Calculated properties

According to r2SCAN50, ordered Cd₀.₂Hg₀.₂Mg₀.₁Zn₀.₅Se [Pm] (remark: doubtful) has an extinction coefficient at 589 nm of 0.000.
According to DFT (LDA), the (010) surface plane of Zr₂ZnSi [Amm2] (3.8 Å slab) has a density of states within about 0.2 eV of the Fermi level of 1.034 states/eV per atom.
According to MACE-MPA-0 (machine-learned potential), a neutral Ga interstitial in AuCu2GaTe4 [I-42m] (32-atom cell, from the pure elements) has a formation energy of -0.3 eV.
At the DFT-PBEsol level, Ag_Mn in CaMn₂Bi₂ [P3̄m1] (on 1 of 12 sublattice sites) (remark: doubtful: the moment doesn't fit the electron count, so bands are partly filled on this k-mesh) shows a net spin moment of the cell of 4.75 μB and a largest spin moment on one atom of 3.985 μB.
According to PET-OMAD-S (machine-learned potential), Nb2WTiC4 [R3m] has a formation energy of -0.5 eV per atom.
At the WC level, Zr₄TiZn [P4/mmm] shows a density of states within about 0.2 eV of the Fermi level of 1.304 states/eV per atom.
According to PET-OMat-S (machine-learned potential), Mg₇In₂Ga₂ [C2/m] has a formation energy of -0.1 eV per atom.
At the DFT-r2SCAN level, the (100) surface plane of IrAlO₄ [Cmmm] (6.2 Å slab) shows a surface energy of 2.2 J/m².
At the DFT-r2SCAN level, a neutral Ba interstitial in BaPd3Ga4 [P4/mmm] (32-atom cell) shows a density of states within about 0.4 eV of the Fermi level of 0.435 states/eV per atom.
At the DFT-PBEsol level, ordered In₀.₄Al₀.₆P₀.₈Sb₀.₂ [Cm] shows a mean electron effective mass of 0.33 electron masses.
At the DFT-PBEsol level, Fe_Mn (14-fold site) in ThMn₁₂ [I4/mmm] (on 1 of 24 sublattice sites) (remark: doubtful: the cells may be in different spin or electronic states, so their differences needn't come from the stated change) shows a substitution energy of 0.1 eV.
At the N12 level, ordered Mg₀.₄Cd₀.₂Zn₀.₄Se [Imm2] (remark: doubtful: it includes the strain energy of another functional's geometry) shows a formation energy of -0.8 eV per atom.
At the MACE-MPA-0 (machine-learned potential) level, V_Cu⁰ (11-fold site) in Ni₂Cu₇ [P6̄2m] (27-atom supercell, Ni-rich conditions) shows a formation energy of 0.9 eV.
At the DFT-HSE06 level, a freestanding sheet of YBiO₂I₂ (remark: doubtful) shows an ionization potential of 6.8 eV.
At the DFT-PBEsol level, Ag₂Cu₂In [R3̄m] shows a volume of 16 Å³ per atom.
According to mBEEF, BaTiV₂O₈ [P3̄m1] has a theoretical widest gap near the Fermi level of 2.695 eV and a theoretical gap between filled and empty levels of 2.695 eV.
According to DFT-PBEsol, the (010) surface plane of MgNiSi [Pnma] (5.9 Å slab) has a theoretical band gap of 0.0 eV.
According to HISS, a neutral O vacancy (next to 1 Nb and 1 W) in VNbW2O10 [P4mm] (28-atom cell) (remark: doubtful) has a theoretical widest gap near the Fermi level of 1.165 eV.
At the WC level, a neutral Al-on-Sb antisite (site 5 of 6) in Ga6AlAsSb6 [R3m] (42-atom cell) shows a density of states within about 0.4 eV of the Fermi level of 0.174 states/eV per atom.
According to DFT-HSE06, YHf₅In₈ [Cm] (intermediate defect pair) has a density of states within about 0.4 eV of the Fermi level of 0.539 states/eV per atom.
At the r2SCAN-L level, Bᵢ⁰ in HfMoN₂ [P6̄m2] (calculated in a cell of 32 atoms) shows a density of states within about 0.4 eV of the Fermi level of 0.441 states/eV per atom.
At the optB88-vdW level, Mg₄Rh₂Ag₃ [P3̄m1] shows a density of states within about 0.4 eV of the Fermi level of 0.311 states/eV per atom.
According to PET-OMat-S+D3(BJ) (machine-learned potential), the (110) surface plane of Ba₂SrSeO₆ [Fm3̄m] (11.8 Å slab) has a surface energy of 1.3 J/m².
According to DFT-r2SCAN, ordered InAs₀.₄P₀.₄Sb₀.₂ [P1] has a density of 5.282 g/cm³, a mean distance to the nearest neighbour of 2.607 Å, a lattice constant a of 6.116 Å, a lattice constant b of 7.482 Å, a lattice constant c of 7.485 Å and a mean distance from As to its 4 nearest neighbours of 2.649 Å.
At the MGGAC level, the (110) surface plane of MgC₂ [P4₂/mnm] (5.5 Å slab) shows an electron affinity of 3.0 eV.
According to DFT-r2SCAN, the (010) surface plane of Sr₂Cu [Pnma] (6.4 Å slab) has a work function of 2.7 eV.
At the DFT-PBEsol level, Ru_Co⁰ in RuCoGaSi [F4̄3m] (supercell size: 32 atoms, reference: pure elements) shows a formation energy of -0.6 eV.
At the BEEF-vdW level, V_La⁰ (5-fold site) in La₃Pt₂ [R3̄] (calculated in a cell of 30 atoms) (remark: doubtful: a label or description may not fit the structure that was computed) shows a density of states within about 0.4 eV of the Fermi level of 0.969 states/eV per atom.
At the HISS level, a freestanding sheet of ordered In₀.₈₇₅Ga₀.₁₂₅Se shows a theoretical widest gap near the Fermi level of 2.626 eV and a theoretical gap between filled and empty levels of 2.626 eV.
At the DFT-HSE06 level, Mg₆MnGa₂ [P6̄2m] (remark: not the ground state; doubtful: it includes the strain energy of another functional's geometry) shows a formation energy of 0.0 eV per atom.
According to DFT-HSE06, CO₂ [C2] has a theoretical band gap of 10.0 eV.
According to vdW-DF3-opt1, Sb_Bi in YSc₂CBi [P2/m] (on 1 of 6 sublattice sites) has a density of states within about 0.4 eV of the Fermi level of 0.775 states/eV per atom.